First-principles data

Within optB88-vdW, Ni3SnN [Pm-3m, No. 221] ((111) plane strained biaxially by +3%) is found to have a calculated band gap of 0.00 eV.
B4P2AsSb [P3m1] was studied in HSE06, where its calculated band gap equals 0.78 eV.